a C vacancy near the interface of nitrided SiO2 on the polar faces of 4H-SiC, 3.2 Å into the 4H-SiC from interface 2, the C face, (000-1), of 4H-SiC against nitrided SiO2, at a site bonded to 4 Si / TASK (remark: one site in one model; shallow levels aren't counted; includes a wider rearrangement of the stack; the carrier is trapped on other atoms nearby; involves a charge that breaks a bond of the interface's own) / stable charge with the Fermi level at the VBM of 4H-SiC: 2 e / stable charge with the Fermi level at the CBM of 4H-SiC: -2 e